DFT results

Within HSE06, a neutral missing Rh atom in Rh2AgZn3 (No. 123) (24-atom host supercell) is found to have a density of states within about 0.4 eV of the Fermi energy of 0.217 states/eV per atom.

A neutral Ta antisite on the Sb site in Ta5Sb4 (No. 87) (27-atom host supercell) was studied in PBEsol, where its density of states within about 0.4 eV of the Fermi energy equals 0.493 states/eV per atom.

HgZn2S3 (No. 4) was studied in HSE06, where its calculated max. energy gap near E_F equals 1.862 eV and its calculated energy of the lowest unoccupied state relative to the highest occupied state equals 1.862 eV.

A neutral Pd vacancy (site 3 of 3) in La2Pd4GeAs3 (P-4m2) (30-atom cell) was studied in r2SCAN, where its density of states within about 0.4 eV of the Fermi energy equals 0.447 states/eV per atom.

Within HSE12, a film, in (001) orientation, of Pt6Cu5Sb (thickness ≈ 12 Å, indices referred to the ordered cell) is found to have a calculated bandgap of 0.00 eV.

Hf2NiSi2 (No. 127) was studied in PBEsol, where its formation enthalpy equals -0.83 eV per atom.

The (110) facet of ordered Ba0.5Ca0.5 (No. 129) (9.9 Å thin film) was studied in HSE06, where its density of states within about 0.2 eV of the Fermi energy equals 1.148 states/eV per atom.

Within LDA, a neutral missing Al atom (site 2 of 4) in ordered Ga0.375Al0.625As (No. 8) (32-atom host supercell) (remark: doubtful) is found to have a net spin magnetisation per cell of 0.000 μ_B and a maximum atom-resolved spin moment of 0.000 μ_B.

P replacing O (site 10 of 10) in BaTa6O16 (No. 38) (x_P = 6.25%) was studied in SOGGA11-X, where its calculated max. energy gap near E_F equals 3.574 eV, its calculated energy of the lowest unoccupied state relative to the highest occupied state equals 3.574 eV, its net spin magnetisation per cell equals 1 μ_B and its maximum atom-resolved spin moment equals 0.370 μ_B.

Within PET-OMAD-S+D3(BJ) (machine-learned potential), InGa2Al3Sb6 (No. 146) is found to have a mean atomic volume of 28.7 Å³ per atom.

Within r2SCAN, C replacing N (next to 3 Hf and 3 Zr) in Hf2ZrN2 (No. 160) (1 out of 14) is found to have a substitution energy of 1.70 eV.

Within HISS, the (100) facet of LaRhNiGa2 (No. 129) (8.5 Å thin film) is found to have a work function φ of 3.83 eV.